First-principles data

Formula, Space group, System, Functional, Remark, Result
breakdown of CCHC already adsorbed on nickel (111) into CHC* and adsorbed C, -, -, optB88-vdW//rev-vdW-DF2, not checked against measurements, ΔE_rxn (species adsorbed separately) 0.25 eV
a-In-Zn-O (cation ratio In:Zn = 1:5), -, "In atom (bonded to 5 O; 3.80 Å from the defect) at an O vacancy holding one H (charge +1; as H on metal; the missing O was bonded to 3 In; nearest metals In at 2.1 Å, In at 2.2 Å, In at 2.9 Å, In at 3.5 Å and Zn at 3.6 Å)", r2SCAN, "such values missed their lab check, which had only other elements; a learned potential made the glass", ¹¹⁵In NQCC (C_Q) -206 MHz; electric-field-gradient (EFG) asymmetry η 0.33
amorphous form of Ga2O3, -, "Ga atom (bonded to 4 O; 3.45 Å from the defect) at interstitial H (charge -1; as H on metal; nearest metals Ga at 1.5 Å, Ga at 2.9 Å, Ga at 2.9 Å, Ga at 3.0 Å and Ga at 3.0 Å)", r2SCAN, "not checked against measurements; a learned potential made the glass; usually not the lowest form at this charge; includes a lasting rearrangement of the glass; without the cell's charged background, about 0.2 eV higher per unit of positive charge; with the core hole its sign may differ", "initial-state chemical shift of the Ga 1s binding energy from its mean in the defect-free film 0.11 eV; ΔEB(Ga 1s, initial state) with respect to the same site in the defect-free cell -0.10 eV"
Mo(CH3NCH2) adsorbed on the Mo(111) surface, -, -, rev-vdW-DF2, -, q_ads (Bader) -0.74 e; ΔΦ_ads at an area of 1.2 nm² per adsorbate -0.30 eV; ω_max of the adsorbate (harmonic) 2986 cm^-1
B3 aluminum phosphide, -, "Na substituting for Al (Na_Al), best-case growth conditions for incorporation, μ_Na = -0.71 eV and μ_Al = -1.18 eV with the elemental standard states as zero", r²SCAN with HSE06 band edges, not checked against measurements, E_form at the VBM (q = +2) 3.31 eV; E_form at the VBM (q = -2) 5.53 eV
α-quartz SiO2, P3221, "P on Si's site next to S on O's site, charge -1, atom: P with 3 O at 1.65 to 1.68 Å, part of the defect", PBEsol ΔSCF on r²SCAN geometries, "such values missed their lab check, which had only other elements", ΔEB(P 2p) relative to P_Si (q = +1) -5.11 eV
Mo/N-terminated β-Mo2N(001) with adsorbed Mo(NH)I, -, -, rev-vdW-DF2, the program warned about an electronic state, shortest bond from adsorbate Mo to surface Mo 2.66 Å; smallest bond length between I of the adsorbate and Mo of the surface 2.87 Å; smallest bond length between N of the adsorbate and Mo of the surface 2.04 Å; Mo-I bond length of the adsorbed species 2.73 Å; Mo-N bond length of the adsorbed species 1.86 Å; N-H bond length of the adsorbed species 1.02 Å
C on O's site in a stack of amorphous HfO2 and amorphous SiO2 between TiN(001) electrodes with 1.7 more O per nm², -, "2.1 Å from the electrode's outer plane at interface 1 (with the amorphous HfO2), at a site bonded to 2 Hf + 1 Ti, 8.6×10¹³ per cm²", r2SCAN, one site in one model; includes a wider rearrangement of the stack; only its sign was checked against measurements, shift of the metal/oxide barrier for electrons (positive toward higher effective work function) 0.00 eV
reaction of [HfCl(OH)5]²⁻ with Cl⁻ and H⁺ in water to give [HfCl2(OH)4]²⁻ and H2O, -, -, DLPNO-CCSD(T)/CBS//B3LYP-D4 plus ωB97M-V/SMD solvation with no outer waters and a literature proton hydration energy, "not checked against measurements, and ωB97M-V/SMD's mean absolute error on binding constants is 8.1 log units", log K value for the reaction at 25 °C 14.6
isolated neutral Be–Te atom pair, -, "lowest state found, repulsive part of V(R), classical collision of moving Be with stationary Te, lab-frame projectile energy", scalar-relativistic r²SCAN, not checked against measurements, nuclear stopping cross section at 107 eV 33.7 eV Å²; nuclear stopping cross section at 321 eV 54.7 eV Å²; nuclear stopping cross section at 1071 eV 80.9 eV Å²; nuclear stopping cross section at 3212 eV 99.6 eV Å²
gas-phase reaction SnCl3(NiPr2) → SnCl3(NHiPr) + propene, -, -, r²SCAN-D4//PBE0-D3(BJ), not checked against measurements, single-step barrier height in enthalpy at 298 K 231.7 kJ/mol
asymmetric 26.5° grain boundary (7 -12 4)/(-13 -6 2) (Σ19) in L12 Al3Sc, -, -, PBEsol, not checked against measurements; a lower structure may exist; may depend on the cell's size, grain boundary energy (γgb) 1.13 J m⁻²
isolated neutral Hf–Os atom pair, -, "lowest-lying state found, unrestricted orbitals", scalar-relativistic r²SCAN, "spin-contaminated, so the true ground state's may differ", excess of α over β electrons at an interatomic distance of 0.9 Å 0.00; excess of α over β electrons at an interatomic distance of 1 Å 0.00; excess of α over β electrons at an interatomic distance of 1.1 Å 0.00; excess of α over β electrons at an interatomic distance of 1.2 Å 0.00; excess of α over β electrons at an interatomic distance of 1.3 Å 0.00; excess of α over β electrons at an interatomic distance of 1.4 Å 0.00
a single Pt adatom on two layers of pseudomorphic Pt on Ir(111), -, -, PBEsol, not checked against measurements; the added element's arrangement is assumed, "ΔE_hop, easy direction 0.255 eV"
V_Mo point defect in a suspended 2H-MoS2 monolayer, -, -, rev-vdW-DF2, not checked against measurements, "E^f[D^0] with bcc Mo as the Mo reservoir 7.11 eV; defect formation energy in the neutral charge state, Mo-rich limit 7.11 eV; defect formation energy in the neutral charge state, S-rich limit 4.44 eV"
"Al0.75Sc0.25N with 2.08% cation-site Y doping in the layered-hexagonal (h-BN-type) phase, layers held planar", -, "cell and ions relaxed to zero stress, single Al35Sc12YN48 SQS cell", HSE06 on r²SCAN+rVV10 geometries, this method missed its lab check, calculated E_gap (counting any defect levels) 3.01 eV
gaseous MoMe3⁻, -, anion of: trimethylmolybdenum, ωB97M-V//ωB97X-D3(BJ), a ground state's spin is unsure, ground-state multiplicity 5
"bare Ge(001)-(2×1) surface, biaxial strain −3.0%", -, "reaction Si2H6(g) → Si2H5* + H* (dissociative adsorption) at the two atoms of one dimer (bare Ge and bare Ge), periodic surface cell, 2.41 nm²", r²SCAN+rVV10, this method missed its lab check on barriers, transition-state energy relative to the adsorbed state 0.51 eV; apparent barrier referenced to separated reactants -0.01 eV; activation energy of the reverse reaction 1.75 eV; overall kinetic barrier (largest cumulative energy climb between any state and a later one) 0.51 eV
initially clean Pt(111) after adsorption of 30.0 O atoms per nm², -, "removal of one surface atom as PtO2(g), 0.80 nm^2 surface supercell", RPBE//r²SCAN+rVV10, "not checked against measurements; a rebuilt layer, which a real surface needn't reach; an upper bound; its electronic state is in doubt; r2SCAN+rVV10's magnetism here may be an artefact", "removal energy at the easiest site found, with any ligands taken from the surface 4.60 eV"
Si–N bond rupture upon H3PO4 attack on the silicon nitride model compound Si(NH2)3-N(SiH3)2 in aqueous media, -, "extra explicit waters: 3, etchant: 1 M, mechanism: associative", ωB97M-V/SMD//B3LYP-D4, this method missed its lab check, "complexation free energy at 25 °C (reactant complex minus separated reactants) 2.3 kJ/mol; activation free energy from the separated reactants to the first transition state (Si–O bond formation) at 25 °C 8.5 kJ/mol; relative Gibbs energy of intermediate 1 (adduct, 25 °C, separated reactants = 0) -20.5 kJ/mol; ΔG‡ of TS2 (2 H transfers) measured from the separated reactants at 25 °C -1.5 kJ/mol; Gibbs free energy of the second intermediate (adduct) relative to the separated reactants at 25 °C -63.8 kJ/mol; ΔG(separated reactants → TS3) at 25 °C with 2 H transfers in TS3 -19.9 kJ/mol"
gaseous Al(CH3)2I, -, 10 Pa in 100 Pa of N2, unimolecular rate theory on ωB97M-V//PBE0-D3(BJ), this method missed its lab check on main-group rates, log10 of the upper limit to the total single-step unimolecular decomposition rate in s⁻¹ at 100 °C -30.8; log10 of the upper limit to the total single-step unimolecular decomposition rate in s⁻¹ at 200 °C -20.5; log10 of the upper limit to the total single-step unimolecular decomposition rate in s⁻¹ at 300 °C -13.7; log10 of the upper limit to the total single-step unimolecular decomposition rate in s⁻¹ at 400 °C -9.0; temperature at which the maximum estimate of the total one-step unimolecular dissociation rate reaches 0.01 s⁻¹ 640 °C
"(Zn, Si)-codoped w-AlN with Zn on 8.33% and Si on 8.33% of cation sites", -, "(0001) layer, -2% biaxial strain, one quasi-random Al40Zn4Si4N48 structure, lowest polarization-inversion path found with no constraint on the path, 48 formula units", PBEsol, not checked against measurements, "transition-state energy for polarization switching, relative to the initial polar state 91.9 meV per formula unit"
gaseous GeH2(iBu), -, name: dihydrido(isobutyl)germanium, ωB97M-V//ωB97X-D3(BJ), -, Ge 4p character of the orbital vacated on vertical ionization 72 %; Ge 4s character of the orbital vacated on vertical ionization 9 %; H 1s character of the orbital vacated on vertical ionization 9 %; C 2p character of the orbital vacated on vertical ionization 7 %; r.m.s. radius of the orbital that loses an electron on vertical ionisation 1.7 Å
gas-phase DEA pathway from Pb(OH)2 to the fragment anion OH⁻ and its neutral counterpart Pb(OH), -, -, ωB97M-V//ωB97X-D3(BJ), not checked against measurements, thermodynamic threshold energy at 0 K 1.66 eV
"SOCl2/hydroxylated m-ZrO2(-111), bridging OH density 4.5 nm⁻²", -, 0.75 intact molecules per nm², HSE06-D3//r²SCAN+rVV10, "not checked against measurements; at best metastable, as a reacted form is lower in r2SCAN+rVV10", "energy of adsorption, negative when adsorption is favorable -1.02 eV"
interstitial N at the (011) twin boundary in C54 TiSi2, -, "0.88 solute atoms per nm², with a the shortest axis and c the longest", r2SCAN, not checked against measurements, lowest segregation energy relative to the same kind of site in bulk TiSi2 (negative if bound) -0.31 eV
gas-phase reaction Hf(CH3O)3Cp + SiH(NH2)3 → HfH(CH3O)3 + Si(NH2)3(cyclo[CHCHCHCHCH]), -, second reactant: a molecular model of a hydride on nitride; surface modeled: silicon nitride, ωB97M-V//ωB97X-D3(BJ), "another of the model's groups binds in the highest saddle, which may lie too low", ratio of the Eckart tunneling-corrected to the uncorrected rate constant for the highest TS at 100 °C 1; ratio of the Eckart tunneling-corrected to the uncorrected rate constant for the highest TS at 200 °C 1; ratio of the Eckart tunneling-corrected to the uncorrected rate constant for the highest TS at 300 °C 1; ratio of the Eckart tunneling-corrected to the uncorrected rate constant for the highest TS at 400 °C 1
"SiH3(NMe2) adsorbed on 4H-SiC(0001), with one H on each top Si atom", -, "coverage 1.02 per nm², intact", r²SCAN+rVV10, not checked against measurements, "energy of adsorption, negative when adsorption is favorable -0.33 eV"
"Si(100)-(2×1), with one H on each dimer atom", -, "etch step (*Si)2Si(OH)2 + HF(g) → (*Si)SiF(OH)2 + *SiH (HF breaking the Si-Si back bond; once the site has reacted with 1 H2O), 1.18 nm² cell", HSE06-D3(BJ)//r²SCAN+rVV10, not checked against measurements, reactant adsorption energy before reaction (negative means binding) -0.39 eV; E(product) − E(separated reactants) -1.08 eV
cubic magnesium oxide (MgO), Fm-3m, "(110)[1-10] shear loading, all other σij = 0", r2SCAN, past the first instability in r2SCAN, Mg-O bond length (most elongated bond of this type) under a shear strain of 17.5% 2.345 Å; Mg-O bond length (most elongated bond of this type) under a shear strain of 21% 2.406 Å; Mg-O bond length (most elongated bond of this type) under a shear strain of 24.5% 2.471 Å; Mg-O bond length (most elongated bond of this type) under a shear strain of 28% 2.536 Å; Mg-O bond length (most elongated bond of this type) under a shear strain of 31.5% 2.603 Å
bare tungsten(110), -, "reaction [C2H3O2]* + Hf(NMe2)4 → NMe2* + [C2H3O2]Hf(NMe2)3* (Hf(NMe2)4 = tetrakis(dimethylamido)hafnium) at a full inhibitor layer of acetic acid (bound by AcOH → C2H3O2* + ½ H2; 7.4 per nm²), simulation cell cross-section 1.48 nm²", r²SCAN+rVV10, "not checked against measurements; from a constrained structure, not a true saddle", transition-state energy referenced to the reactants at infinite separation 7.08 eV; ΔE‡ (from the adsorbed state) 7.68 eV
amorphous In-Ga oxide (In:Ga = 1:5), -, "O atom (bonded to 1 In and 3 Ga at 1.85 to 2.29 Å), defect-free, quenched sample 2", r2SCAN, such values missed their lab check; a learned potential made the glass, ¹⁷O QCC (C_Q) -4.02 MHz; electric-field-gradient (EFG) asymmetry η 0.43